Relaxed structures from a DFT study of a free-standing 0.78 nm thick (101) film of Ta2Si (I4/mcm); 12 atomic layers, both faces Ta-terminated and cut 0.34 Å above the next Si layer

They can include metastable forms, forms that only their symmetry keeps from distorting, and reference structures, such as a clean host or a free molecule. Many lattices were held, and may come from another functional.

A film (4 Si and 8 Ta atoms), relaxed in PBEsol:
12
Lattice="5.0425 0 0 1.2677 4.8805 0 0 0 21.5" pbc="T T F"
Si 3.16 2.479 7.655
Ta 4.51 4.789 7.73
Ta 0.639 1.745 8.26
Ta 1.896 4.103 9.384
Si 4.398 3.375 9.817
Ta 3.098 1.133 10.096
Ta 0.677 1.786 11.404
Si 5.687 4.425 11.683
Ta 3.147 3.697 12.116
Ta 3.136 1.174 13.24
Si 0.615 0.44 13.845
Ta 5.575 3.011 13.77

A film (4 Si and 8 Ta atoms), relaxed in r2SCAN:
12
Lattice="5.0425 0 0 1.2677 4.8805 0 0 0 21.5" pbc="T T F"
Si 3.158 2.473 7.63
Ta 4.522 4.783 7.709
Ta 0.631 1.758 8.221
Ta 1.906 4.107 9.372
Si 4.411 3.376 9.815
Ta 3.098 1.14 10.078
Ta 0.677 1.779 11.422
Si 5.674 4.424 11.685
Ta 3.136 3.693 12.128
Ta 3.144 1.162 13.279
Ta 5.563 3.017 13.791
Si 0.617 0.446 13.87
